Computed values

Within rVV10, triclinic C₃H₆N₁₀O₃ (P1) is found to have a hole mass (harmonic mean over directions) of 1.865 m_e.

Within BEEF-vdW, HfTa4MoSi4 (P4/m) is found to have a formation energy of -0.5 eV per atom.

rhombohedral Ba₂ZnB₂O₆ (R3̄m) was studied in r2SCAN meta-GGA, where its calculated band gap equals 4.5 eV.

Se (C2221) (-0.5% uniaxial strain along [100]) was studied in evGW0@r2SCAN, where its calculated band gap equals 1.7 eV. In experiments on unstrained Se (grey selenium), the band gap is 1.8 eV (300 K).